Simulation summary

Q: What does HSE06-D3(BJ)//r²SCAN+rVV10 give for the reaction MoOF3* + H2 → MoHF3(OH)* on amorphous HfO₂ with 6.7 OH nm⁻² after the reaction O-H* + MoOF₄ → O-MoOF₃* + HF (A = 1.19 nm² per cell) (remark: not checked against measurements; one patch of a glass that a learned potential made; the precursor's own reaction is doubtful)?
A: The E_a from the adsorbed state is 1.99 eV, the E_TS relative to the separated reactants is 1.88 eV and the energy change of reaction from isolated reactants to adsorbed products is 0.55 eV.

Task: estimate the r²SCAN+rVV10 result for diethylzinc adsorbed on a full inhibitor layer of aniline (bound by aniline → C6H6N* + ½ H2; 4.5 per nm²), less one molecule per cell, on clean (100)-oriented TiN surface (A = 1.78 nm² per cell) (remark: not checked against measurements; its electronic state is in doubt).
Answer: adsorption energy for molecular (undissociated) adsorption, negative if favorable -1.01 eV

Q: What does rev-vdW-DF2//r²SCAN+rVV10 give for (cyclopentadienyl)tris(dimethylamido)hafnium adsorbed on a full inhibitor layer of octylphosphonic acid (bound by OctPO3H2 → PC8H18O3* + ½ H2; 5.4 per nm²), less one molecule per cell, on clean Cu(111) (A = 1.48 nm² per cell) (remark: not checked against measurements; the reference layer relaxed to a lower form)?
A: The adsorption energy for molecular (undissociated) adsorption, negative if favorable is -0.54 eV.

Q: What does optB88-vdW//r²SCAN+rVV10 give for the reaction MoF6 → MoF5* + F* at a full inhibitor layer of butylphosphonic acid (bound by BuPO3H2 → PC4H10O3* + ½ H2; 5.4 per nm²) on bare W(110) (1.48 nm² cell) (remark: not checked against measurements; the inhibitors move aside, over an unknown barrier)?
A: The energy change of reaction from isolated reactants to adsorbed products is -0.36 eV.

Q: What does transition-state theory on HSE06-D3(BJ)//r²SCAN+rVV10 give for the reaction Mo(cht)(CO)2* + H2 → Mo(cht)(CO)(H2)* + CO on β-Si3N4(0001) with 6.0 OH and 6.0 NH per nm², carrying the product of Mo(cht)(CO)3 → Mo(cht)(CO)2* + CO (cell footprint 1.50 nm², gas pressure set to 10 Pa) (remark: not checked against measurements; a lower path may exist; the precursor's own reaction is doubtful; the slab has a lower form)?
A: The log10 of the net turnover frequency in s⁻¹ at 150 °C, neglecting competing reactions is -15.7, the log10 of the net turnover frequency in s⁻¹ at 250 °C, neglecting competing reactions is -12.1, the log10 of the net turnover frequency in s⁻¹ at 350 °C, neglecting competing reactions is -9.7 and the log10 of the net turnover frequency in s⁻¹ at 450 °C, neglecting competing reactions is -8.0.

Task: estimate the transition-state theory on rev-vdW-DF2//r²SCAN+rVV10 result for H2 adsorbed on methylated amorphous SiO2 (a model of SiOCH), with 2.8 Si-CH3 and 1.4 OH per nm², carrying the product of O-H* + Ru(EtCp)(NC4H4) → O-Ru(EtCp)* + pyrrole (A = 1.45 nm² per cell) (remark: not checked against measurements; one patch of a glass that a learned potential made; the reference surface relaxed to a lower form; the slab may have a lower form).
Answer: Arrhenius E_a for molecular desorption at 250 °C 0.37 eV, log10(k_des/s⁻¹) for molecular desorption at 150 °C 10.8, log10(k_des/s⁻¹) for molecular desorption at 250 °C 11.7, log10(k_des/s⁻¹) for molecular desorption at 350 °C 12.2 and log10(k_des/s⁻¹) for molecular desorption at 450 °C 12.6

Q: What does transition-state theory on optB88-vdW//r²SCAN+rVV10 give for the reaction Ge-H* + MoOCl4 → Ge-(MoOCl4·H)* on Si₀.₅Ge₀.₅(100) with Si–Ge dimers each carrying OH on the Si and H on the Ge, the OH alternating sides along the row (cell footprint 1.22 nm², gas pressure set to 10 Pa) (remark: r2SCAN+rVV10 missed its lab check on sticking probabilities; an electron probably moves on adsorption; one random arrangement of the alloy; the product can fall back, so it assumes a further step that takes 1 s; with estimated vibrations)?
A: The log10 of the net turnover frequency in s⁻¹ at 150 °C, neglecting competing reactions is -12.9, the log10 of the net turnover frequency in s⁻¹ at 250 °C, neglecting competing reactions is -10.7, the log10 of the net turnover frequency in s⁻¹ at 350 °C, neglecting competing reactions is -9.2 and the log10 of the net turnover frequency in s⁻¹ at 450 °C, neglecting competing reactions is -8.8.

Q: What does r²SCAN+rVV10 give for the reaction [C6H6N]* + Si(OH)(OtBu)3 → OH* + [C6H6N]Si(OtBu)3* (Si(OH)(OtBu)3 = tris(tert-butoxy)(hydroxy)silane) at a full inhibitor layer of aniline (bound by aniline → C6H6N* + ½ H2; 2.6 per nm²) on bare Mo(110) (1.54 nm² cell)?
A: The transition-state Si–N distance (reacting atoms) is 1.92 Å, the transition-state Si–O distance (reacting atoms) is 2.20 Å and the transition-state O–Mo distance (reacting atoms) is 2.29 Å.

Task: estimate the transition-state theory on rev-vdW-DF2//r²SCAN+rVV10 result for the reaction [C5H7O2]* + Ru(tmm)(CO)3 → [C5H7O2]Ru(tmm)(CO)2* + CO (Ru(tmm)(CO)3 = tricarbonyl(trimethylenemethane)ruthenium) at a full inhibitor layer of acetylacetone (enol) (bound by Hacac → C5H7O2* + ½ H2; 2.5 per nm²), less one molecule per cell, on clean Ru(0001) (cell footprint 1.57 nm², gas pressure set to 10 Pa) (remark: not checked against measurements; a higher saddle may lie on the way; from a constrained structure, not a true saddle; the top may be a constrained point on the way into the layer; with estimated vibrations).
Answer: base-10 logarithm of the unimolecular rate constant from the adsorbed state in s⁻¹ at 250 °C 7.6

Q: What does transition-state theory on r²SCAN+rVV10 give for the reaction [C4H8O]H* + MoCl5 → [C4H8O]MoCl4* + HCl at a full inhibitor layer of butanal (bound by butanal + H* → C4H9O*; 3.0 per nm²), less one molecule per cell, on hydroxylated m-ZrO₂(1̄11) surface (4.5 bridging OH/nm²) (cell footprint 1.33 nm², gas pressure set to 10 Pa) (remark: not checked against measurements; other bonds change too; with estimated vibrations)?
A: The log10 of the net turnover frequency in s⁻¹ at 250 °C, neglecting competing reactions is 4.1, the log10 of the net turnover frequency in s⁻¹ at 400 °C, neglecting competing reactions is 4.1 and the log10 of the net turnover frequency in s⁻¹ at 550 °C, neglecting competing reactions is 4.0.

Q: What does optB88-vdW//r²SCAN+rVV10 give for the reaction O-H* + Hf(NEtMe)4 → O-Hf(NEtMe)3* + HNEtMe (Hf(NEtMe)4 = tetrakis(ethylmethylamido)hafnium) on OH-functionalized 4H-SiC(0001) with one group on each top-layer Si atom (A = 1.80 nm² per cell) (remark: not checked against measurements; on the hexagonally stacked one of this polytype's two terraces)?
A: The reaction energy from the separated reactants to the separated products is -1.53 eV and the ΔE, separated reactants → separated products, annealed surface is -1.94 eV.

Q: What does optB88-vdW//r²SCAN+rVV10 give for the reaction HfCp(OMe)3 → Hf(OMe)3* + C5H5* (HfCp(OMe)3 = (cyclopentadienyl)trimethoxohafnium) on disordered RuO₂ on Ru(0001) with an OH density of 3.8 nm⁻² (ruthenium native-oxide model) (A = 1.57 nm² per cell) (remark: not checked against measurements; its electronic state is in doubt; one patch of a glass that a learned potential made)?
A: The annealed-surface reaction energy, separated reactants to adsorbed products is -2.32 eV.

Q: What does RPBE//r²SCAN+rVV10 give for the reaction Hf(NMe2)4 → C8H23HfN4* + H* (by C-H scission, with the H going to the surface's N; Hf(NMe2)4 = tetrakis(dimethylamido)hafnium) on distorted cubic TaN(100), bare (A = 1.54 nm² per cell) (remark: r2SCAN+rVV10 missed its lab check on barriers; its electronic state is in doubt; the ideal slab's distortion is peculiar to this cell)?
A: The E_TS relative to the separated reactants is 1.18 eV.

Q: What does optB88-vdW//r²SCAN+rVV10 give for the reaction Si-H* + Hf(NEtMe)4 → Si-Hf(NEtMe)3* + HNEtMe (Hf(NEtMe)4 = tetrakis(ethylmethylamido)hafnium) on (110) face of silicon in which every outermost atom carries one hydrogen atom (A = 1.25 nm² per cell) (remark: not checked against measurements; crowded by its periodic images)?
A: The reaction energy from the separated reactants to the separated products is -0.27 eV.

Q: What does transition-state theory on optB88-vdW//r²SCAN+rVV10 give for bis(ethylcyclopentadienyl)ruthenium adsorbed on a full inhibitor layer of 3-hexyne (bound by hexyne + H* → C6H11*; 2.8 per nm²) on Cu₂O(100) with 5.6×10¹⁴ cm⁻² bridging OH (copper native oxide model) (cell footprint 1.43 nm², gas pressure set to 10 Pa) (remark: not checked against measurements; with estimated vibrations)?
A: The log10 θ_mol,eq (fractional, non-reactive) at 250 °C is -6.2.

Q: What does optB88-vdW//r²SCAN+rVV10 give for the reaction O-H* + MoO2Cl2 → O-MoO2Cl* + HCl at a full inhibitor layer of 3-hexyne (bound by hexyne + H* → C6H11*; 2.7 per nm²) on amorphous WO3 with 4.1 OH per nm² (a model of tungsten's native oxide) (1.46 nm² cell) (remark: not checked against measurements; one patch of a glass that a learned potential made)?
A: The energy change of reaction from isolated reactants to adsorbed products is 0.51 eV and the reaction energy from the separated reactants to the separated products is 0.87 eV.

Task: estimate the transition-state theory on rev-vdW-DF2//r²SCAN+rVV10 result for the reaction O-H* + Mo(NtBu)2(NMe2)2 → O-Mo(NtBu)(NHtBu)(NMe2)2* (Mo(NtBu)2(NMe2)2 = bis(tert-butylimido)bis(dimethylamido)molybdenum) on wurtzite CoO(0001) with 5.7 bridging OH per nm² (a model of native cobalt oxide) (cell footprint 1.40 nm², gas pressure set to 10 Pa) (remark: this method missed its lab check on sticking probabilities; the product can fall back, so it assumes a further step that takes 1 s; this method nearly closes the oxide's gap; with estimated vibrations).
Answer: log10 of the net turnover frequency in s⁻¹ at 150 °C, neglecting competing reactions 1.9, log10 of the net turnover frequency in s⁻¹ at 250 °C, neglecting competing reactions -2.2, log10 of the net turnover frequency in s⁻¹ at 350 °C, neglecting competing reactions -5.0 and log10 of the net turnover frequency in s⁻¹ at 450 °C, neglecting competing reactions -7.0

Task: estimate the r²SCAN+rVV10 result for (1-ethyl-1,4-cyclohexadiene)(ethylbenzene)ruthenium adsorbed on bare C54-TiSi2(001) (1.57 nm² cell) (remark: not checked against measurements; the adsorbed molecule has a nearly broken bond; the slab has a lower form).
Answer: adsorption energy for molecular (undissociated) adsorption, negative if favorable -3.48 eV